{"compound": "SrScB4C4", "space_group": "P4/m", "method": "PET-OMAD-S (machine-learned potential)", "bulk elastic modulus [GPa]": 158}
{"compound": "alpha-quartz silica", "space_group": "P3_221, No. 154", "method": "MACE-MPA-0 (machine-learned potential)", "bulk elastic modulus [GPa]": 35, "measured": "bulk modulus = 36 GPa (quartz, 298 K)"}
{"compound": "PbGe3", "space_group": "P-4m2, No. 115", "system": "same cell size and shape as SnGe3", "method": "r2SCAN+rVV10", "bulk elastic modulus [GPa]": 69}
{"compound": "rock-salt yttrium monosulfide", "method": "RPBE", "bulk elastic modulus [GPa]": 88, "measured": "bulk modulus = 96.95 GPa"}
{"compound": "SnPb3S4", "space_group": "Cmmm, No. 65", "method": "PET-OMat-S (machine-learned potential)", "bulk elastic modulus [GPa]": 53}
{"compound": "ordered HgS0.25Se0.75", "space_group": "Pm, No. 6", "method": "DFT (PBE)", "bulk elastic modulus [GPa]": 44}
{"compound": "ordered Hg0.25Zn0.75S0.5Se0.5", "space_group": "P3m1, No. 156", "method": "Stillinger-Weber (force field)", "bulk elastic modulus [GPa]": 75}
{"compound": "Cu3Au-type InLa3", "method": "MACE-MPA-0 (machine-learned potential)", "bulk elastic modulus [GPa]": 37}